Computed values

formula & system & theory & remark & result \\
\hline
methylated amorphous SiO$_{2}$ with 2.8 Si-CH$_{3}$/nm² and 1.4 OH/nm² (model of SiOCH) & reaction O-[C6H15Si]* + Ru(EtCp)2 → O-Ru(EtCp)* + [C6H15Si]EtCp (Ru(EtCp)2 = bis(ethylcyclopentadienyl)ruthenium) at a full inhibitor layer of butyl(dimethylamino)dimethylsilane (bound by SiMe2(nBu)(NMe2) + H* → SiC6H15* + C2H7N; 0.7 per nm²), 1.45 nm² cell & HSE06-D3(BJ)//r2SCAN+rVV10 & not checked against measurements; one patch of a glass that a learned potential made; the slab may have a lower form & reaction energy (from the separated reactants to the adsorbed products) 2.62 eV; reaction energy (from the separated reactants to the separated products) 3.78 eV \\
breakdown of HCOOH* into HCO* and OH* on an Mo(110) surface carrying a preadsorbed Cl layer of 8.9 atoms per nm² & 1.12 nm² cell & optB88-vdW//rev-vdW-DF2 & not checked against measurements; the layer rearranges into a higher form than its reference, and a lower one may exist & reaction energy (each species adsorbed separately) -0.58 eV \\
reaction Ru(PhEt)(chd)* + O* → Ru(cyclo[C(CHCH3)CHCHCHCHCH])(chd)* + OH* on Ru(10-11) & PhEt: ethylbenzene, chd: 1,3-cyclohexadiene & optB88-vdW//rev-vdW-DF2 & this method puts whole depositions too far uphill & reaction energy (each species adsorbed separately) -2.73 eV \\
cleavage of hydrogen from surface-bound CH$_{2}$OH, with CHOH and H both staying adsorbed, on RuAl(100) terminated by aluminum & - & rev-vdW-DF2 & not checked against measurements & reaction energy (each species adsorbed separately) 1.11 eV \\